* c-Na3S4Sb: r2SCAN, of the electrons alone, at long wavelengths double refraction 0.000, index of refraction 2.116
* Br6TeTl2 (Fm-3m, cubic): r2SCAN, of the electrons alone double refraction 0.000, index of refraction 2.261
* Be2C6N6Ru (Immm, orthorhombic): r2SCAN, of the electrons alone, at long wavelengths double refraction 0.095, index of refraction 1.623
* AsBrSi (P21/m, monoclinic): r2SCAN, of the electrons alone double refraction 0.531, index of refraction 2.486
* S6Sn2Zr (C2/m, monoclinic): r2SCAN, of the electrons alone, at long wavelengths double refraction 0.684, index of refraction 2.713
* BaI2 (P-62m, hexagonal): r2SCAN, of the electrons alone double refraction 0.031, index of refraction 2.035
* LiNaS (P63/mmc, hexagonal): r2SCAN, of the electrons alone, at long wavelengths double refraction 0.089, index of refraction 1.918
* BaNaP (P63/mmc, hexagonal): r2SCAN, of the electrons alone, at long wavelengths double refraction 0.136, index of refraction 2.755
* BeF3Na (P-1, triclinic): r2SCAN, of the electrons alone, at long wavelengths double refraction 0.004, index of refraction 1.329
* Ag3LuS6Sc2 (P-31m, trigonal): r2SCAN, of the electrons alone, at long wavelengths double refraction 0.039, index of refraction 2.942
* F6KSb (R-3, rhombohedral): r2SCAN, of the electrons alone, at long wavelengths double refraction 0.014, index of refraction 1.436
* P2RbS6Sb (P21, monoclinic): r2SCAN, of the electrons alone, at long wavelengths double refraction 0.368, index of refraction 2.360